La,W-codoped polar orthorhombic ZrO2 (Pca2₁) with 6.25% La and 3.12% W on the cation sites, stress-free, one quasi-random Zr29La2WO64 cell / r²SCAN+rVV10 / mean Bader charge on La atoms: 2.15 e / mean Bader charge on Zr atoms: 2.69 e / mean Bader charge on W atoms: 3.13 e / mean Bader charge on O atoms: -1.33 e
antipolar Pbca ZrO2 co-doped with 6.25% La and 3.12% Ce on the cation sublattice and charge-compensated by 1.56% vacancies on the O sublattice, stress-free, one quasi-random Zr29La2CeO63 cell / r²SCAN+rVV10 / mean Bader charge on La atoms: 2.14 e / mean Bader charge on Zr atoms: 2.68 e / mean Bader charge on Ce atoms: 2.41 e / mean Bader charge on O atoms: -1.34 e
lanthanum and scandium co-doped monoclinic Hf0.5Zr0.5O2 (P21/c) on 3.12% and 3.12% of cation sites respectively, with 1.56% of O sites vacant for charge compensation, stress-free, one quasi-random Hf15Zr15LaScO63 cell / r²SCAN+rVV10 / mean Bader charge on La atoms: 2.13 e / mean Bader charge on Hf atoms: 2.72 e / mean Bader charge on Zr atoms: 2.68 e / mean Bader charge on Sc atoms: 2.13 e / mean Bader charge on O atoms: -1.35 e
La,Mo-codoped polar orthorhombic HfO2 (Pca2₁) with 12.5% La and 6.25% Mo on the cation sites, stress-free, one quasi-random Hf26La4Mo2O64 cell / r²SCAN+rVV10 / mean Bader charge on La atoms: 2.15 e / mean Bader charge on Hf atoms: 2.72 e / mean Bader charge on Mo atoms: 2.83 e / mean Bader charge on O atoms: -1.33 e
La/Ta co-doped tetragonal Hf0.5Zr0.5O2 (P42/nmc) with 6.25% La and 6.25% Ta on the cation sites, clamped to the polar phase's (001) plane at 0% biaxial strain, in its own lowest orientation, one quasi-random Hf14Zr14La2Ta2O64 cell / r²SCAN+rVV10 (remark: the tetragonal cell is distorted, and is tetragonal only on average) / mean Bader charge on La atoms: 2.16 e / mean Bader charge on Hf atoms: 2.73 e / mean Bader charge on Zr atoms: 2.69 e / mean Bader charge on Ta atoms: 3.01 e / mean Bader charge on O atoms: -1.35 e
antipolar orthorhombic (Pbca) ZrO2 with La on 6.25% of the cation sites and compensating vacancies on 1.56% of the O sites, with the dopants filling adjacent cation planes in turn, normal to the polar phase's b axis, stress-free, Zr30La2O63 cell / r²SCAN+rVV10 / mean Bader charge on La atoms: 2.14 e / mean Bader charge on Zr atoms: 2.68 e / mean Bader charge on O atoms: -1.35 e
La/W co-doped tetragonal HfO2 (P42/nmc) with 12.5% La and 6.25% W on the cation sites, stress-free, one quasi-random Hf26La4W2O64 cell / r²SCAN+rVV10 (remark: the tetragonal cell is distorted, and is tetragonal only on average) / mean Bader charge on La atoms: 2.16 e / mean Bader charge on Hf atoms: 2.73 e / mean Bader charge on W atoms: 3.12 e / mean Bader charge on O atoms: -1.34 e
La-doped monoclinic Hf0.5Zr0.5O2 (P21/c) with La on 6.25% of cation sites and charge-compensating vacancies on 1.56% of O sites, clamped to the polar phase's (001) plane at +1% biaxial strain, in its own lowest orientation, one quasi-random Hf15Zr15La2O63 cell / r²SCAN+rVV10 / mean Bader charge on La atoms: 2.14 e / mean Bader charge on Hf atoms: 2.72 e / mean Bader charge on Zr atoms: 2.68 e / mean Bader charge on O atoms: -1.35 e
antipolar orthorhombic (Pbca) ZrO2 with La on 12.5% of the cation sites, Ce on 6.25% of the cation sites and compensating vacancies on 3.12% of the O sites, stress-free, one quasi-random Zr26La4Ce2O62 cell / r²SCAN+rVV10 (remark: the antipolar phase is strongly distorted) / mean Bader charge on La atoms: 2.15 e / mean Bader charge on Zr atoms: 2.68 e / mean Bader charge on Ce atoms: 2.40 e / mean Bader charge on O atoms: -1.34 e
polar orthorhombic Hf0.5Zr0.5O2 whose cation sites are 3.12% La and 3.12% Al, with 1.56% of the O sites vacant to compensate, stress-free, one quasi-random Hf15Zr15LaAlO63 cell / r²SCAN+rVV10 / mean Bader charge on La atoms: 2.12 e / mean Bader charge on Hf atoms: 2.72 e / mean Bader charge on Zr atoms: 2.69 e / mean Bader charge on Al atoms: 2.59 e / mean Bader charge on O atoms: -1.36 e
ZrO2 in the polar orthorhombic Pca2_1 structure with La replacing 6.25% of the cations and O vacancies on 1.56% (compensating) and 1.56% (uncompensated) of the O sites, stress-free, one quasi-random Zr30La2O62 cell / r²SCAN+rVV10 / mean Bader charge on La atoms: 2.05 e / mean Bader charge on Zr atoms: 2.65 e / mean Bader charge on O atoms: -1.35 e
ZrO2 in the monoclinic P21/c phase, La substituting on 3.12% of cation sites and Cl on 1.56% of anion sites, stress-free, one quasi-random Zr31LaO63Cl cell / r²SCAN+rVV10 / mean Bader charge on La atoms: 2.13 e / mean Bader charge on Zr atoms: 2.68 e / mean Bader charge on O atoms: -1.34 e / mean Bader charge on Cl atoms: -0.71 e
tetragonal (P42/nmc) Hf0.5Zr0.5O2 with La on 3.12% of the cation sites, Ga on 3.12% of the cation sites and compensating vacancies on 1.56% of the O sites, stress-free, one quasi-random Hf15Zr15LaGaO63 cell / r²SCAN+rVV10 / mean Bader charge on La atoms: 2.15 e / mean Bader charge on Hf atoms: 2.74 e / mean Bader charge on Zr atoms: 2.69 e / mean Bader charge on Ga atoms: 2.00 e / mean Bader charge on O atoms: -1.36 e
La,Ta-codoped polar orthorhombic ZrO2 (Pca2₁) with 3.12% La and 3.12% Ta on the cation sites, stress-free, one quasi-random Zr30LaTaO64 cell / r²SCAN+rVV10 / mean Bader charge on La atoms: 2.15 e / mean Bader charge on Zr atoms: 2.69 e / mean Bader charge on Ta atoms: 3.03 e / mean Bader charge on O atoms: -1.34 e
tetragonal (P42/nmc) ZrO2 with La on 6.25% of the cation sites and compensating vacancies on 1.56% of the O sites, stress-free, one quasi-random Zr30La2O63 cell / r²SCAN+rVV10 / mean Bader charge on La atoms: 2.15 e / mean Bader charge on Zr atoms: 2.69 e / mean Bader charge on O atoms: -1.35 e
La-doped monoclinic HfO2 (P21/c) with La on 18.8% of cation sites and charge-compensating vacancies on 4.69% of O sites, stress-free, one quasi-random Hf26La6O61 cell / r²SCAN+rVV10 / mean Bader charge on La atoms: 2.14 e / mean Bader charge on Hf atoms: 2.70 e / mean Bader charge on O atoms: -1.36 e